GGA-PBEsol run on TiSnS2Se2, 2D sheet finished: electronic DOS in a window of about ±0.2 eV centered on the Fermi energy = 0.216 states/eV per atom
GGA-PBE run on Ti4C3 in R-3m, No. 166 finished: electronic DOS in a window of about ±0.2 eV centered on the Fermi energy = 0.777 states/eV per atom
GGA-PBEsol run on PtTaSi in F-43m, No. 216 finished: formation energy from the elements = -0.3 eV/atom
r²SCAN run on Sn3HfO8 in C222, No. 21, biaxial ε_∥ = -2.25%, (001) plane finished: CBM effective mass = 0.34 m_0
r²SCAN+D3(BJ) run on C in Fd-3m, No. 227, uniaxial strain ε = -1% along [110] finished: calculated min. direct gap = 5.711 eV; vs measured: unstrained C (diamond, Fd-3m): smallest direct gap 7.3 eV (Γ25'v to Γ15c)
GGA-PBE run on TlMgAg4La2 in P4/mmm, No. 123 finished: electronic DOS in a window of about ±0.2 eV centered on the Fermi energy = 0.745 states/eV per atom
LDA run on BiSbTe3, sheet finished: calculated energy band gap = 0.7 eV
LDA (VWN) run on Ga2NSb in P3m1, No. 156 (remark: doubtful) finished: density of states at the Fermi energy = 0.384 states/eV per atom
GGA-PBE run on ordered Hf0.5Zr0.5O2 in Pmmn, No. 59 finished: calculated energy band gap = 4.2 eV
r²SCAN run on Pt3Co3Fe2 in Fmmm, No. 69 finished: calculated energy band gap = 0.0 eV
LAK run on OsLiO3 in R-3c, No. 167, biaxial ε_∥ = +0.75%, (0001) plane finished: electronic DOS in a window of about ±0.2 eV centered on the Fermi energy = 0.523 states/eV per atom, E_strain = 0.878 meV atom⁻¹, mean in-plane stress σ_∥ (positive = tensile) = 2.222 GPa
LDA run on PdMoGe in P4/nmm, No. 129 (remark: doubtful: it includes the strain energy of another functional's geometry) finished: formation energy from the elements = -0.1 eV/atom
SevenNet-l3i5 (machine-learned potential) run on LaGe2TaO8 in I-4m2, No. 119 finished: elastic stiffness constant C44 = 47.63 GPa, Poisson's ratio ν_H in the Hill approximation = 0.339, longitudinal acoustic velocity (polycrystalline average) = 6.158 km s⁻¹, S-wave velocity of the polycrystalline material = 3.038 km s⁻¹, Debye temperature Θ_D from the average sound velocity = 432.1 K
rigid-ion Morse (force field) run on ordered Mg0.5Zn0.5O in P3m1, No. 156, biaxial ε_∥ = +2.4%, (0001) plane finished: E_strain = 4.757 meV atom⁻¹, mean in-plane stress σ_∥ (positive = tensile) = 1.813 GPa
GGA-PBE run on Sn2Au2Ag3Pd in Pm, No. 6, biaxial ε_∥ = +0.5%, (010) plane finished: atomic volume = 19 Å3/atom
vdW-DF-cx run on inverse perovskite InTi3N, uniaxial strain ε = +2.25% along [110] finished: atomic volume = 15 Å3/atom